Compound; Method; Remark; Desorption rate constant at 200 °C, log10(k/s⁻¹); Desorption rate constant at 300 °C, log10(k/s⁻¹); Desorption rate constant at 400 °C, log10(k/s⁻¹)
Al(N(CH3)2)2F adsorbed on Al-terminated D023-ZrAl3(110); detailed balance with unit sticking on r2SCAN+rVV10//rev-vdW-DF2; the same calculation in rev-vdW-DF2 missed its lab check on binding energies; -14.9; -8.9; -4.7
CH2CHCHCH2/Rh(100); detailed balance with unit sticking on rev-vdW-DF2; this method missed its lab check on binding energies; -10.7; -5.7; -2.3